{"formula": "GeSi2N4(010) slab", "sg": "P21/m", "case": "5.9 Å thin film", "xc": "PBE0@PBE", "ionization energy [eV]": 7.45}
{"formula": "In2PSb", "sg": "R3m", "case": "(11-20) surface, 4.4 Å film", "xc": "PBEsol", "ionization energy [eV]": 5.09}
{"formula": "Al3NAs2(100) slab", "sg": "I-4m2", "case": "7.5 Å thin film", "xc": "revTPSS", "ionization energy [eV]": 4.74}
{"formula": "GaAl5N6", "case": "(10-10) film, about 9 Å thick ({11-20} on the underlying hexagonal axes)", "xc": "optB88-vdW", "ionization energy [eV]": 6.04}
{"formula": "ordered Hg0.5Cd0.5Se(11-20) slab", "sg": "P3m1", "case": "8.8 Å thin film", "xc": "RPBE", "ionization energy [eV]": 5.59}
{"formula": "AlAsN2O(010) slab", "sg": "Cc", "case": "5.8 Å thin film", "xc": "r²SCAN+D3(BJ)-ATM", "ionization energy [eV]": 6.39}
{"formula": "strontium calcium fluoride (SrCa2F6)", "sg": "I4/mmm", "case": "(100) slab, 3.9 Å thin film", "xc": "PBE+D3(BJ)", "ionization energy [eV]": 7.18}
{"formula": "t-zirconia(100) slab", "case": "5.4 Å thin film", "xc": "vdW-DF-cx", "ionization energy [eV]": 5.06}